When Sr2HfS4 (space group I4/mmm) is calculated with LDA, the elastic modulus C33 is 138.3 GPa, the elastic modulus C44 is 23.88 GPa, the isotropic Poisson ratio (VRH) is 0.296, the longitudinal acoustic velocity (polycrystalline average) is 5.033 km/s, the polycrystalline transverse sound velocity is 2.709 km/s and the Debye temperature (elastic) is 309.9 K.

When hexagonal Hf5TiS6 (space group P-62m) is calculated with PBEsol+DMFT, the largest screened d-shell local moment in the paramagnetic phase is 0.028 μ_B, the highest instantaneous on-site magnetic moment of the d electrons is 1.577 μ_B and the ratio of the quasiparticle effective mass to the band mass is 1.044.